{"compound": "alpha-SnS", "space_group": "Pnma", "system": "interstitial S", "method": "r2SCAN+rVV10 with HSE06 band edges", "remark": "further charges may be stable", "transition level above valence band (0/-2) [eV]": 1.03, "transition level below conduction band (0/-2) [eV]": 0.15}
{"compound": "MgO2", "space_group": "Pa-3", "system": "neutral Mg vacancy, Mg-rich", "method": "DFT (r2SCAN)", "formation energy [eV]": 8.81}
{"compound": "AgZn3GaS5", "space_group": "P1", "method": "r2SCAN with HSE06 band edges", "p type limit above valence band [eV]": 0.70, "n type limit below conduction band [eV]": 0.91}
{"compound": "B-Ta2O5", "space_group": "C2/c", "system": "interstitial Ru", "method": "r2SCAN with HSE06 band edges", "remark": "further charges may be stable", "emission width at 300 K (electron capture at charge +3) [eV]": 0.59}
{"compound": "orthorhombic Zn7P10", "space_group": "Fdd2, No. 43", "system": "silicon replacing phosphorus, site 16b at 0.05 0.37 0.6", "method": "r2SCAN with HSE06 band edges", "emission width at 300 K (electron capture at charge 0) [eV]": 0.24}
{"compound": "monoclinic HfO2", "system": "oxygen–hafnium divacancy", "method": "PBE0", "remark": "the host may rearrange around v_Hf–v_O(+1); the host may rearrange around v_Hf(-1)", "binding energy (positive if they attract) (v_Hf(-1) + v_O(+2) → v_Hf–v_O(+1)) [eV]": 1.95}
{"compound": "trigonal Sr3ZnNb2O9(01-11) surface", "space_group": "P-3m1, No. 164", "system": "top layer Sr3O3, then ZnNb2O6, from the bulk band edges", "method": "hybrid DFT (HSE06)", "ionization energy [eV]": 5.26}
{"compound": "CdI2-type MgI2(0001) surface", "system": "top layer I, then Mg, from the bulk band edges", "method": "hybrid DFT (HSE06)", "ionization energy [eV]": 6.96}
{"compound": "tetragonal Ag2MgSnS4", "space_group": "I-4, No. 82", "system": "antimony replacing tin", "method": "hybrid DFT (HSE06)", "transition level above valence band (+1/0) [eV]": 1.30, "transition level below conduction band (+1/0) [eV]": 0.62, "transition level above valence band (0/-1) [eV]": 1.77, "transition level below conduction band (0/-1) [eV]": 0.15}
{"compound": "K-phase YSiO2N", "space_group": "C2/c", "system": "C on O's site, site 8f at 0.16 0.48 0.7", "method": "r2SCAN with HSE06 band edges", "remark": "By its imaginary polar vibration the perfect crystal would distort at 0 K, and these numbers are for the undistorted form", "transition level above valence band (+4/+3) [eV]": 1.40, "transition level below conduction band (+4/+3) [eV]": 4.37, "transition level above valence band (+3/+2) [eV]": 1.58, "transition level below conduction band (+3/+2) [eV]": 4.19, "transition level above valence band (+2/+1) [eV]": 2.29, "transition level below conduction band (+2/+1) [eV]": 3.48}
{"compound": "cubic Sc3Ga5O12", "space_group": "Ia-3d, No. 230", "system": "zirconium replacing scandium", "method": "r2SCAN with HSE06 band edges", "remark": "further charges may be stable", "transition level above valence band (+1/0) [eV]": 4.64, "transition level below conduction band (+1/0) [eV]": 0.80}
{"compound": "tetragonal Y2MoO6(110) surface", "space_group": "P4_2/mnm, No. 136", "system": "top layer O, then 2 O, from the bulk band edges", "method": "hybrid DFT (HSE06)", "ionization energy [eV]": 7.55}
{"compound": "BaGe2O5", "space_group": "Cmce", "system": "Al on Ge's site, site 8f at 0 0.17 0.82", "method": "r2SCAN with HSE06 band edges", "remark": "further charges may be stable", "unpaired electrons (charge 0)": 1, "unpaired electrons (charge -1)": 0.00}
{"compound": "Ba8Sb4H2O", "space_group": "I4/mmm", "system": "(101) surface, ending in BaO over Ba, from the bulk band edges", "method": "hybrid DFT (HSE06)", "electron affinity [eV]": 1.32}
{"compound": "cubic SrTiO3", "space_group": "Pm-3m, No. 221", "system": "lanthanum replacing titanium", "method": "DD-RSH-CAM", "remark": "The perfect crystal gains by a distortion that a defect or a carrier set off in another calculation, so it is probably unstable at 0 K, and these numbers are for the undistorted form", "transition level above valence band (+1/-1) [eV]": 1.47, "transition level below conduction band (+1/-1) [eV]": 2.79}
{"compound": "monoclinic Rh2Al9(111) surface", "space_group": "P2_1/c, No. 14", "system": "top layer Al, then Al and 2 Al", "method": "DFT (r2SCAN)", "tensile surface stress averaged over directions [N/m]": 1.6}
{"compound": "VAs2", "space_group": "C2/m", "system": "(001) surface, ending in As over V", "method": "DFT (r2SCAN)", "tensile surface stress averaged over directions [N/m]": 2.9}
{"compound": "In3Se2", "space_group": "Fdd2", "system": "(101) surface, ending in In over Se, half a plane of In and Se", "method": "r2SCAN+rVV10", "work function [eV]": 4.26}
{"compound": "CaNi2As2", "space_group": "I4/mmm", "system": "(103) surface, ending in Ni over As", "method": "DFT (r2SCAN)", "work function [eV]": 4.02}
{"compound": "orthorhombic Pb3O2(OH)Cl", "space_group": "Pmc2_1, No. 26", "method": "r2SCAN+rVV10", "exfoliation energy without relaxing the layer [meV/Å²]": 51.1, "layer spacing in the crystal [Å]": 6.87, "shortest contact between layers [Å]": 2.21}
{"compound": "kesterite Cu2ZnSnSe4", "space_group": "I-4, No. 82", "system": "antimony replacing tin", "method": "r2SCAN with HSE06 band edges", "unpaired electrons (charge +1)": 0.00, "unpaired electrons (charge 0)": 1}
{"compound": "ScTa0.9Nb0.1O4", "space_group": "P2/c, No. 13", "system": "random solid solution", "method": "DFT (r2SCAN)", "volume [Å³/atom]": 11.6}
{"compound": "thiospinel CuIr2S4(100) surface", "space_group": "Fd-3m, No. 227", "system": "top layer a half-occupied layer of Cu, then 2 S", "method": "DFT (r2SCAN)", "mean surface energy [J/m²]": 0.91, "mean tensile surface stress averaged over directions [N/m]": -0.7}
{"compound": "triclinic NaPr(SeO4)2", "space_group": "P-1, No. 2", "system": "hydrogen interstitial defect", "method": "r2SCAN with HSE06 band edges", "remark": "4f levels left out", "transition level above valence band (+1/-1) [eV]": 3.50, "transition level below conduction band (+1/-1) [eV]": 2.28}